DFT results

formula	symmetry	theory	density of states N(E) averaged over approximately EF ± 0.2 eV [states/eV per atom]	spin polarization near the Fermi level [%]	max. atomic spin moment ms [μ_B]
tetragonal Fe₄Pd₅	I4/mmm	rVV10	1.028	-62.97	2.829